{"compound": "In5AlSb3As3", "space_group": "P3m1", "method": "MACE-MPA-0 (machine-learned potential)", "stiffness matrix element C44 [GPa]": 16.56, "isotropic Poisson ratio (VRH)": 0.319, "theoretical Vickers hardness (Hv, empirical model) [GPa]": 2.895, "isotropic aggregate VP [km s⁻¹]": 3.729, "isotropic aggregate VS [km s⁻¹]": 1.924, "Debye characteristic temperature from elastic data [K]": 202.4}